DFT results

Compound & Case & Method & Remark & Defect level (+1/0) above EV of a-Al2O3 [eV] \\
\hline
an O vacancy near the interface of amorphous Al2O3 on amorphous SiO2 & 2.1 Å into the amorphous Al2O3 from interface 1 & r²SCAN & one site in one model; a metastable level in HSE06; the same calculation in HSE06 missed its lab check & 2.51 \\